transition-state theory on RPBE//r2SCAN+rVV10 gives the etch step (*O)3SiF + NH3(g) → (*O)2SiF(NH2) + *OH (NH3 breaking the Si-O back bond) on amorphous SiO2 with a surface OH density of 4.1 nm⁻² (site: Si, initial bonds: F 1.58 Å, O 1.60 Å, O 1.61 Å, O 1.63 Å, bond broken: 1.61 Å, cell area: 1.45 nm²) (remark: r2SCAN+rVV10 missed its lab check on barriers; a higher saddle may lie on the way; one patch of a glass that a learned potential made; one site of one small amorphous model; the reference surface relaxed to a lower form; the surface is metastable, as it has a lower form) a log10(r/s⁻¹) for barrier crossing per vacant site from the gas at 1 Torr and 25 °C of -12.5, a log10(r/s⁻¹) for barrier crossing per vacant site from the gas at 1 Torr and 250 °C of -6.5, a log10(r/s⁻¹) for barrier crossing per vacant site from the gas at 1 Torr and 600 °C of -3.2, a log10 of the forward rate constant (s⁻¹) at 25 °C, starting from the adsorbed reactant of -6.0 and a log10 of the forward rate constant (s⁻¹) at 250 °C, starting from the adsorbed reactant of 1.6. transition-state theory on HSE06-D3(BJ)//r2SCAN+rVV10 predicts that the etch step (*Si)GeCl3 + Cl(g) → *Si• + GeCl4(g) (Cl• breaking the last Ge-Si back bond, from the Ge side; once the site has reacted with 2 Cl2; Ge in place of the reacting Si atom) on (2×1) Si(100) with Cl on every dimer atom, one each (in-plane supercell area: 1.18 nm2) (remark: this method missed its lab check on barriers; a lower path may exist; includes the strain of a crowded layer; semilocal DFT tends to lower or remove radicals' barriers; without the halogen atom's spin-orbit coupling) has a log10(rate/s⁻¹) per free site, from the gas at 1 Torr and 25 °C of -0.4, a log10(rate/s⁻¹) per free site, from the gas at 1 Torr and 250 °C of 1.6 and a log10(rate/s⁻¹) per free site, from the gas at 1 Torr and 600 °C of 2.7. transition-state theory on HSE06-D3(BJ)//r2SCAN+rVV10 with a ωB97M-V cluster correction gives the etch step (*Ge)2SiF2 + HF(g) → (*Ge)SiF3 + *GeH (HF breaking the Si-Ge back bond; once the site has reacted with 1 F2) on Si0.5Ge0.5(100)-(2×1), with one F on each dimer atom (initial first coordination shell of one Si: F at 1.58, 1.59 Å and Ge at 2.37, 2.37 Å, in-plane cell area 1.22 nm²) (remark: r2SCAN+rVV10 missed its lab check on barriers; one random arrangement of the alloy) a log10(rate/s⁻¹) per free site, from the gas at 1 Torr and 25 °C of -15.9, a log10(rate/s⁻¹) per free site, from the gas at 1 Torr and 250 °C of -8.1, a log10(rate/s⁻¹) per free site, from the gas at 1 Torr and 600 °C of -3.8, a base-10 logarithm of the forward rate constant in s⁻¹ at 25 °C, with the adsorbed state as the initial state of -12.9, a base-10 logarithm of the forward rate constant in s⁻¹ at 250 °C, with the adsorbed state as the initial state of -2.2 and a base-10 logarithm of the forward rate constant in s⁻¹ at 600 °C, with the adsorbed state as the initial state of 3.5. transition-state theory on rev-vdW-DF2//r2SCAN+rVV10 predicts that the reaction O-ZnEt* + H2O → O-Zn(OH)* + C2H6 (co-reactant's ligand exchange; following O-H* + ZnEt2 → O-ZnEt* + C2H6; the grafted Zn is bonded to one O and two OH of the surface) on β-Ga2O3(010), hydroxylated, terminal OH 5.8 nm⁻², bridging OH 5.8 nm⁻² (1.37 nm² simulation cell) (remark: r2SCAN+rVV10 missed its lab check on barriers; the barrier may be largely the molecule's release from another site) has a log10(rate/s⁻¹) per free site from the gas at 1 Torr, 100 °C of 2.7, a log10(rate/s⁻¹) per free site from the gas at 1 Torr, 200 °C of 2.4, a log10(rate/s⁻¹) per free site from the gas at 1 Torr, 300 °C of 2.2, a log10(rate/s⁻¹) per free site from the gas at 1 Torr, 400 °C of 2.1, a base-10 logarithm of the rate constant (s⁻¹) at 100 °C, with the adsorbed state as the initial state of 5.4 and a base-10 logarithm of the rate constant (s⁻¹) at 200 °C, with the adsorbed state as the initial state of 7.0. transition-state theory on r2SCAN+rVV10 gives the reaction SiH3Cl(g) → SiH2Cl* + H* (dissociative adsorption) at two bonded surface atoms (bare Ge and bare Ge) on otherwise H-terminated Ge(110) (1.36 nm² simulation cell) (remark: this method missed its lab check on barriers) a log10(rate/s⁻¹) per free site from the gas at 1 Torr, 300 °C of -0.8, a log10(rate/s⁻¹) per free site from the gas at 1 Torr, 400 °C of -0.4, a log10(rate/s⁻¹) per free site from the gas at 1 Torr, 500 °C of -0.2, a base-10 logarithm of the rate constant (s⁻¹) at 300 °C, with the adsorbed state as the initial state of 6.9, a base-10 logarithm of the rate constant (s⁻¹) at 400 °C, with the adsorbed state as the initial state of 7.6 and a base-10 logarithm of the rate constant (s⁻¹) at 500 °C, with the adsorbed state as the initial state of 8.1. transition-state theory on r2SCAN+rVV10 gives the etch step CF3I(g) → CF2 (on 1 N) + F (on 1 Si) + I (on 1 Si) (CF3I breaking its C-I bond) on clean (0001) face of beta-Si3N4 (lateral cell size: 1.50 nm²) (remark: not checked against measurements; the surface is metastable, as it has a lower form) a log10(r/s⁻¹) for barrier crossing per vacant site from the gas at 1 Torr and 250 °C of -1.5, a log10(r/s⁻¹) for barrier crossing per vacant site from the gas at 1 Torr and 600 °C of -0.2, a log10 of the forward rate constant (s⁻¹) at 25 °C, starting from the adsorbed reactant of -11.6, a log10 of the forward rate constant (s⁻¹) at 250 °C, starting from the adsorbed reactant of -1.0 and a log10 of the forward rate constant (s⁻¹) at 600 °C, starting from the adsorbed reactant of 4.7.